Calculated properties

| Crystal | Case | Theory | Remark | ΔE_mix vs. isostructural 2D PtSe2 and 2D ZrSe2 [meV/atom] |
|---|---|---|---|---|
| Zr3PtSe8 | sheet | PBEsol | doubtful: the cell and its end members may not have kept one structure | 83.78 |